First-principles data

Task: estimate the r²SCAN+rVV10 result for TaNi3 (space group P63/mmc).
Answer: calculated band gap 0.00 eV

Task: estimate the r²SCAN result for AlC2Nb2 (space group Immm, no. 71) (using the ZrNb2C2 cell parameters).
Answer: calculated band gap 0.00 eV

Task: estimate the r²SCAN result for bismuth antimonate (space group Cm, no. 8).
Answer: density 7.277 g/cm³, mean distance to the nearest neighbour 1.990 Å, lattice constant a 11.71 Å, lattice constant b 3.975 Å, lattice constant c 3.887 Å and β of the conventional cell 95.04 °

Q: What does PBEsol give for ordered ScSi0.25Ge0.75 (space group Cm, no. 8)?
A: The bulk modulus is 101 GPa.